Calculated properties

ordered Mg<sub>0.25</sub>Zn<sub>0.75</sub>S (P-43m, cubic), ε<sub>biax</sub> = -3% in the (001) plane / SCAN / energy difference ΔE with respect to the unstrained lattice 11.67 meV per atom / half-trace of the in-plane stress tensor (compression negative) -2.900 GPa
GaInNa<sub>2</sub>Te<sub>4</sub> (I-4, tetragonal), pressurized to 8 GPa / MS0 / volume per atom 27 Å³ per atom
CdO<sub>8</sub>S<sub>2</sub>Sr (R-3, rhombohedral) / DFT-PBEsol / calculated E<sub>g</sub> (direct) 4.695 eV
C<sub>2</sub>Nb<sub>3</sub> (R3m, rhombohedral) / PET-OMAD-S (machine-learned potential) / heat of formation -0.5 eV/atom
Hf<sub>3</sub>Pd<sub>2</sub>Sb<sub>6</sub>Ta (Fmm2, orthorhombic) / r2SCAN+SOC / volume per atom 22 Å³ per atom
RbTe<sub>2</sub>Y (P-3m1, trigonal) / SG4 / compression modulus 29 GPa
CdPb<sub>3</sub>Rh<sub>2</sub> (Fmmm, orthorhombic) / DFT-PBEsol / minimum optical phonon frequency ω<sub>min</sub> at the Γ point (imaginary modes negative) -50.60 cm^-1
Pb3Ge3S2Se2Te2 (Cm), on the lattice of Sn3Ge3S2Se2Te2 / GW (G0W0@r2SCAN) / calculated E<sub>g</sub> (direct) 0.694 eV